DFT results

crystal, symmetry, system, method, result
PdAuSn4, No. 123, -, WC, formation energy -0.29 eV per atom
RuNi3Cu4, P-4m2, -, HSE06, net magnetization 0.53 μB per atom
W3N, No. 182, -, PBEsol, formation energy -0.15 eV per atom
Au5Zn4Ge, No. 123, at 8 GPa, HSE06, theoretical energy gap 0.00 eV